First-principles data

According to BLYP, a two-dimensional structure of VReS₄ (under an in-plane biaxial strain of -1%) has an orientationally averaged effective hole mass (harmonic average) of 2.536 m0.
According to DFT (LDA), SnGeSSe (Pmc2₁, orthorhombic) has an orientationally averaged effective hole mass (harmonic average) of 0.307 m0.
According to PBE+D3(BJ), zinc diselenite (C2/c, monoclinic) (remark: doubtful) has an orientationally averaged effective hole mass (harmonic average) of 1.860 m0.
At the rSCAN level, Al2CS (P3m1) shows an orientationally averaged effective hole mass (harmonic average) of 0.551 m0.
According to DFT-PBEsol, Rb₂N₂O₃Se₂S (Pm, monoclinic) (remark: doubtful) has an orientationally averaged effective hole mass (harmonic average) of 2.948 m0.
According to DFT-PBE, GaAl₂PAs₂ (I-4m2, tetragonal) has an orientationally averaged effective hole mass (harmonic average) of 0.211 m0.
At the vdW-DF level, 24R-silicon carbide shows an orientationally averaged effective hole mass (harmonic average) of 0.651 m0. Measurements on SiC (phase not stated) find a hole mass of 1 m_e (mean value).
According to optB88-vdW, Li₄TaBiNb₂O₁₂ (R3, rhombohedral) (uniaxial strain ∥ [0001]: +3%, transverse dimensions constant) has an orientationally averaged effective hole mass (harmonic average) of 2.183 m0.
According to DFT (LDA), MgCdZnO₃ (Cm, monoclinic) has an orientationally averaged effective hole mass (harmonic average) of 0.452 m0.
According to DFT (LDA), SnCd₄S₄Se (I-4m2, tetragonal) has an orientationally averaged effective hole mass (harmonic average) of 1.768 m0.
At the DFT-PBEsol level, YLuO₃ (Pm-3m, cubic) shows an orientationally averaged effective hole mass (harmonic average) of 0.734 m0.
According to DFT-PBEsol, HfSnO₄ (P2₁/m, monoclinic) (+0.5% (010) biaxial strain) (remark: doubtful) has an orientationally averaged effective hole mass (harmonic average) of 1.774 m0.
At the DFT-PBEsol level, BiInGa₂O₆ (R3, rhombohedral) ([1-100]–[0001] shear strain: +2.4%) (remark: doubtful) shows an orientationally averaged effective hole mass (harmonic average) of 2.134 m0.
At the rev-vdW-DF2 level, orthorhombic silicon diselenide (+1.5% biaxial (001) strain at constant perpendicular cell length) shows an orientationally averaged effective hole mass (harmonic average) of 1.314 m0.
At the DFT (LDA) level, ZrSi4GeN8 (I-4) (+1.6% biaxial strain in the (001) plane) (remark: doubtful) shows an orientationally averaged effective hole mass (harmonic average) of 2.247 m0.
At the r2SCAN+D3(BJ) level, NbOCl3 (P42/mnm) shows an orientationally averaged effective hole mass (harmonic average) of 1.873 m0.